According to LDA, the (11-20) face of Al₂As₂BP in P3m1 (9.4 Å slab) has an electron affinity of 4.63 eV.

According to r2SCAN, the (010) face of AuSe₃SrY in P2₁/m (6.1 Å slab) has an electron affinity of 3.28 eV.

According to HSE06, Cs2Tl3Br5 in C2/m has a volume of 43.5 Å³/atom.

According to HISS, a vanadium substitutional on Mo in beta-molybdenum digermanide in I4/mmm (1-in-9 replacement) has a density of states within about 0.4 eV of the Fermi level of 0.184 states/eV per atom.

According to MACE-MPA-0 (machine-learned potential), a Nb substitutional on Ta (Nb_Ta) (site 1 of 2) in C₂InPTa₄ in P-6m2 (1-in-16 replacement) has a substitution energy of -0.14 eV.

At the HSE06 level, an Ag substitutional on Pd (Ag_Pd) in CdI2-type palladium ditelluride (1-in-9 replacement) shows a density of states within about 0.4 eV of the Fermi level of 0.390 states/eV per atom.

According to r2SCAN, a neutral Pt vacancy (site 3 of 5) in Pt12Pd3Ga in P4/mmm (32-atom cell, from the pure elements) has a defect formation energy of 1.22 eV.

At the optB86b-vdW level, a sheet of MgI2 in R-3m (1 layer) shows an ionization energy of 6.54 eV.